{"compound": "hexagonal Y3AlTiS7", "space_group": "P63, No. 173", "method": "r2SCAN", "electron mass (along c) [m_e]": 0.34}